Calculated properties

According to LAK on r²SCAN geometries, an O atom (bonded to 4 Zn; 3.07 Å from the defect) at an O vacancy (charge 0; the missing O was bonded to 4 Zn; nearest metals Zn at 1.6 Å, Zn at 1.7 Å, Zn at 1.8 Å, Zn at 2.5 Å and In at 3.0 Å) in a-In-Zn-O (cation ratio In:Zn = 1:5) (remark: such values missed their lab check; a learned potential made the glass; it may ionize in a larger cell) has a ¹⁷O quadrupole coupling constant (C_Q) of 3.77 MHz.